Calculations on PbSnSSe (Amm2) (under uniaxial strain of -3% in the [100] direction) with DFT-LDA (remark: doubtful) yield a direction-averaged hole mass m_h (harmonic mean) of 0.148 mₑ.